Computed values

* amorphous SiO2 film surface with an areal OH density of 4.1/nm², bis(cyclopentadienyl)cobalt adsorbed on a full inhibitor layer of acetic acid (bound by AcOH + OH* → C2H3O2* + H2O; 3.4 per nm²), less one molecule per cell,, in-plane cell area 1.45 nm², pressure of the gas 10 Pa: transition-state theory on rev-vdW-DF2//r2SCAN+rVV10 (remark: not checked against measurements; one patch of a glass that a learned potential made; the slab has a lower form; with estimated vibrations) lg θeq for molecular adsorption at 250 °C, with no reactions considered -7.5
* clean Ru(10-10), H2 adsorbed, in-plane cell area 0.92 nm², pressure of the gas 10 Pa: transition-state theory on r2SCAN+rVV10 (remark: r2SCAN+rVV10's magnetism here may be an artefact; the adsorbed molecule has a nearly broken bond) lg θeq for molecular adsorption at 250 °C, with no reactions considered -2.7